DFT results

a-SiO₂ with a surface OH coverage of 4.1 per nm², (cyclopentadienyl)tris(dimethylamido)hafnium adsorbed on a full inhibitor layer of (dimethylamino)trimethylsilane (bound by SiMe3(NMe2) + H* → SiC3H9* + C2H7N; 2.8 per nm²), 1.45 nm² cell by ωB97M-V//r²SCAN+rVV10 (remark: not checked against measurements; one patch of a glass that a learned potential made; the slab has a lower form) -> molecular adsorption energy (negative if bound) -0.77 eV
bare Mo(110), Mo(CO)6 adsorbed on a full inhibitor layer of 2,2,6,6-tetramethyl-3,5-heptanedione (enol) (bound by Hthd → C11H19O2* + ½ H2; 1.3 per nm²), 1.54 nm² cell by optB88-vdW//r²SCAN+rVV10 (remark: not checked against measurements; it binds more strongly between the inhibitors) -> molecular adsorption energy (negative if bound) -0.59 eV
disordered RuO₂ on Ru(0001) with an OH density of 3.8 nm⁻² (ruthenium native-oxide model), HfCl4 adsorbed on a full inhibitor layer of (dimethylamino)trimethylsilane (bound by SiMe3(NMe2) + H* → SiC3H9* + C2H7N; 2.5 per nm²), 1.57 nm² cell by rev-vdW-DF2//r²SCAN+rVV10 (remark: not checked against measurements; its electronic state is in doubt; one patch of a glass that a learned potential made) -> molecular adsorption energy (negative if bound) -0.35 eV
clean W(110), (cyclopentadienyl)tris(dimethylamido)hafnium adsorbed on a full inhibitor layer of thiophene (bound by thiophene → C4H4S*; 2.7 per nm²), less one molecule per cell,, 1.48 nm² cell by r²SCAN+rVV10 (remark: not checked against measurements) -> molecular adsorption energy (negative if bound) -1.09 eV
clean Ru(0001), HfI4 adsorbed on a full inhibitor layer of ethanol (bound by EtOH → C2H5O* + ½ H2; 5.7 per nm²), less one molecule per cell,, 1.57 nm² cell by optB88-vdW//r²SCAN+rVV10 (remark: not checked against measurements; it binds more strongly between the inhibitors) -> molecular adsorption energy (negative if bound) -0.61 eV
amorphous Si3N4 with 4.3 NH2 and 4.3 NH per nm², Hf(NO3)4 adsorbed on a full inhibitor layer of acetic acid (bound by AcOH + NH2* → C2H3O2* + NH3; 4.3 per nm²), 1.16 nm² cell by r²SCAN+rVV10 (remark: not checked against measurements; one patch of a glass that a learned potential made; the slab has a lower form) -> molecular adsorption energy (negative if bound) -1.35 eV
bare TiN(100), (2,4-dimethylpentadienyl)(ethylcyclopentadienyl)ruthenium adsorbed on a full inhibitor layer of trimethoxy(propyl)silane (bound by Si(nPr)(OMe)3 → SiC5H13O2* + CH3O*; 1.7 per nm²), less one molecule per cell,, 1.78 nm² cell by r²SCAN+rVV10 (remark: not checked against measurements; its electronic state is in doubt) -> molecular adsorption energy (negative if bound) -1.07 eV
a-Al₂O₃ with a surface OH coverage of 7.2 per nm², bis(cyclopentadienyl)dihydridomolybdenum adsorbed on a full inhibitor layer of acetic acid (bound by AcOH + OH* → C2H3O2* + H2O; 5.4 per nm²), less one molecule per cell,, 1.11 nm² cell by optB88-vdW//r²SCAN+rVV10 (remark: not checked against measurements; one patch of a glass that a learned potential made; the reference layer relaxed to a lower form; the slab has a lower form) -> molecular adsorption energy (negative if bound) -0.98 eV
a-HfO₂ with a surface OH coverage of 6.7 per nm², dichlorobis(cyclopentadienyl)hafnium adsorbed, 1.19 nm² cell by ωB97M-V//r²SCAN+rVV10 (remark: not checked against measurements; one patch of a glass that a learned potential made) -> molecular adsorption energy (negative if bound) -1.51 eV
hydroxylated monoclinic ZrO2(-111), with 4.5 bridging OH per nm², carrying the product of O-H* + RuCp2 → O-Ru(C5H5)* + CpH, H2 adsorbed, 1.33 nm² cell by HSE06-D3(BJ)//r²SCAN+rVV10 (remark: not checked against measurements; the precursor's own reaction is doubtful) -> molecular adsorption energy (negative if bound) -0.10 eV
clean Cu(111), tetrakis(dimethylamido)zirconium adsorbed on a full inhibitor layer of butanethiol (bound by BuSH → C4H9S* + ½ H2; 6.1 per nm²), less one molecule per cell,, 1.48 nm² cell by r²SCAN+rVV10 (remark: not checked against measurements) -> molecular adsorption energy (negative if bound) -0.69 eV
amorphous Si₂N₂O functionalized with NH₂ at 1.7/nm², OH at 3.4/nm² and NH at 3.4/nm², SiH4 adsorbed, 1.18 nm² cell by rev-vdW-DF2//r²SCAN+rVV10 (remark: not checked against measurements; one patch of a glass that a learned potential made; the slab has a lower form) -> molecular adsorption energy (negative if bound) -0.25 eV